LaPd<sub>2</sub>Cu (space group I4/mmm, #139), neutral v<sub>Cu</sub> center, in the copper-rich limit by r2SCAN meta-GGA → defect formation energy 0.09 eV
lithium tellurate (space group P4<sub>1</sub>22, #91) by G0W0@r2SCAN → computed band gap by G0W0 5.60 eV
YAu<sub>2</sub>Al<sub>3</sub> (space group C2/m, #12) by r2SCAN meta-GGA → density 8.28 g/cm³, energy above competing phases 22 meV/atom, cohesive energy 4.31 eV/atom, states at Fermi level 0.30 per eV per atom
MnPd<sub>7</sub>P<sub>2</sub> (space group I4/mmm, #139) by r2SCAN meta-GGA → shear modulus 53 GPa, Young's modulus 143 GPa
Ti36N (space group P-3m1), no spin by r2SCAN meta-GGA → density 4.60 g/cm³, cohesive energy 4.79 eV/atom, states at Fermi level 0.751 per eV per atom
Cu<sub>2</sub>SiSe<sub>3</sub> (space group Cc, #9), neutral v<sub>Cu</sub> center, in the copper-rich limit by r2SCAN meta-GGA → defect formation energy -0.04 eV
BaCa<sub>3</sub>Zr<sub>4</sub>O<sub>12</sub> (space group P4/mmm, #123) by r2SCAN meta-GGA → density 4.78 g/cm³, energy above competing phases 149 meV/atom, cohesive energy 6.70 eV/atom
Ti<sub>3</sub>Tc<sub>2</sub>Zn (space group P4/mmm, #123) by r2SCAN+rVV10 → density 7.51 g/cm³, energy above competing phases 3 meV/atom, cohesive energy 5.44 eV/atom, states at Fermi level 0.74 per eV per atom
MnGa<sub>7</sub>Al<sub>24</sub>N<sub>32</sub> (space group Cm, #8) by r2SCAN meta-GGA → density 3.99 g/cm³, energy above competing phases 25 meV/atom, cohesive energy 5.46 eV/atom
α-tellurium dioxide (space group P4<sub>1</sub>2<sub>1</sub>2, #92), Ga<sub>Te</sub> center by r2SCAN, against HSE06's band edges → peak of the defect's emission 2.69 eV, defect's classical barrier to capture 1.57 eV
DyBiTe (space group P4/nmm, #129) by r2SCAN+rVV10 → energy of formation -1.20 eV per atom
SrGeSe<sub>2</sub> (space group Pmc2<sub>1</sub>, #26) by r2SCAN+rVV10 → bulk modulus 43 GPa
ScZn8In7P8S8 (space group P1) by HSE06 hybrid DFT → volume 23.1 Å³ per atom
Cu3Sn (space group P63/mmc) by r2SCAN meta-GGA → density 9.15 g/cm³, energy above competing phases 26 meV/atom, cohesive energy 3.71 eV/atom, states at Fermi level 0.24 per eV per atom [experimental value: Cu3Sn (orthorhombic Cu3Ti type, Pmmn): density 8.9 g/cm³]
Y5Pt2Bi (space group I4/mcm), (105) surface by r2SCAN meta-GGA → surface energy 0.99 J/m²
FeCo<sub>7</sub> (space group Fm-3m, #225) by r2SCAN+rVV10 → volume 10.8 Å³ per atom
GdCu<sub>6</sub>O<sub>8</sub>I (space group Fm-3m, #225) by r2SCAN+U (remark: the magnetic order is undecided) → largest atomic moment 6.85 μB, magnetisation 0.17 T, size of the spin polarisation at Fermi level 100 %, lead of parallel spins over the best other order -2 meV per magnetic atom
L12 TiIr<sub>3</sub> by r2SCAN meta-GGA → energy of the cheapest swap of two unlike atoms 2.39 eV
RuTaO4 (space group Cmmm) by r2SCAN meta-GGA (remark: the magnetic order is undecided) → net moment 0.17 μB per atom
Ca<sub>3</sub>Ga<sub>4</sub>O<sub>9</sub> (space group Cmm2, #35) by HSE06 hybrid DFT → computed least direct gap 4.44 eV, computed band gap with spin-orbit coupling 4.44 eV, density 4.20 g/cm³, energy above competing phases -2 meV/atom
NiPtF<sub>6</sub> (space group R-3, #148) by r2SCAN+rVV10 → net moment 0.25 μB per atom [experimental value: saturation moment per atom 0.136 μB (LiSbF6 type, 4.2 K, magnetization vs 1/H)]
Ba7VW8O32 (space group P1) by r2SCAN meta-GGA → shear modulus 25 GPa, Young's modulus 65 GPa
Zr<sub>2</sub>CN (space group R-3m, #166), isolated Nb solute atom by r2SCAN meta-GGA → heat of solution of Nb -0.90 eV, heat of solution of Nb at saturation 0.38 eV, change of volume by one atom of Nb -3.2 Å³
Cu<sub>8</sub>Ti<sub>15</sub>NbO<sub>40</sub> (space group P1, #1) by HSE06 hybrid DFT → energy of formation -2.51 eV per atom
Bi4MoSi5O18 (space group Pm) by HSE06 hybrid DFT → computed least direct gap 3.12 eV, density 5.58 g/cm³, energy above competing phases 58 meV/atom
P<sub>2</sub>Te<sub>2</sub>O<sub>9</sub> (space group Cc, #9) by the study of doping limits (r2SCAN, against HSE06's band edges) → p-type doping limit above the valence-band top 1.07 eV
Sr<sub>3</sub>LaMn<sub>2</sub>O<sub>8</sub> (space group Amm2, #38) by r2SCAN, with faces that a learned potential relaxed and DFT didn't → formation energy of a 5 nm particle, from slabs that a learned potential relaxed and DFT didn't -2.796 eV per atom
delafossite silver gallium oxide (space group R-3m, #166) by r2SCAN+U → energy of formation -1.50 eV per atom
AgIn<sub>2</sub>(310) (space group Fm-3m, #225) by r2SCAN meta-GGA → surface energy 0.67 J/m²
Gd<sub>3</sub>YO<sub>6</sub> (space group Ia-3, #206) by HSE06 hybrid DFT → energy of formation -3.60 eV per atom
SnS2 (space group Fd-3m) by HSE06 hybrid DFT → computed band gap 2.07 eV [experimental value: SnS2 (P-3m1): band gap 2.17 eV]
Sc<sub>3</sub>AsTe<sub>2</sub> (space group R-3m, #166) by the RPA on formation and cohesion (on r2SCAN's orbitals) → cohesive energy by the RPA 4.58 eV per atom